reaction Ti(N(CH3)2)2Cl2* + H* → Ti(N(CH3)2)2Cl* + HCl* on Al-terminated γ-TiAl(110) precovered with 6.6 H per nm², 1.37 nm² cell; harmonic transition-state theory on RPBE//rev-vdW-DF2 (remark: the layer rearranges into a lower form than its reference; the layer has a lower arrangement that the search missed; only an estimate, as no saddle converged; may be too fast, as any rise to the separated fragments isn't counted); log10 of the forward rate constant in s⁻¹ (200 °C, per site at unit coverages) -4.6; log10 of the forward rate constant in s⁻¹ (300 °C, per site at unit coverages) -1.4; log10 of the forward rate constant in s⁻¹ (400 °C, per site at unit coverages) 0.9